We ran a mean-field microkinetic model on optB88-vdW//rev-vdW-DF2 (worse than guessing on published processes) on thermal ALD of Ir on Ir(211) from Ir(EtCp)(cod), then O3, then H2 (doses: 10 Pa for 2 s then 100 Pa for 10 s then 100 Pa for 10 s, with 5 s purges, cod: 1,5-cyclooctadiene) (remark: this model missed its lab check; every site acts as a step edge in the model; the precursor already loosens a ligand as it lands; the model has no sink for the precursor's carbon, so any that stays limits growth; no growth of Ir, with solid C favoured; that may be false, as this functional puts deposition too far uphill) and found that its net GPC (Ir, 100 °C) is 0.00 atoms/nm².